At the DD-PBE0 on HSE06 geometries level, Ga on Al's site next to a vacancy of Al in wurtzite AlN [P63mc] (charge 0, spin 3/2, about Cs symmetry, nucleus: N with 3 Al at 1.86 Å, 3.37 Å from the atom with the most spin) shows an a_iso(¹⁴N) of 10.0 MHz, a dipolar hyperfine coupling T of ¹⁴N (A∥ = A_iso + 2T) of 8.86 MHz, a ¹⁴N nuclear quadrupole coupling constant of 3.71 MHz and a N↑ − N↓ in the atom's Voronoi cell of 0.569 electrons.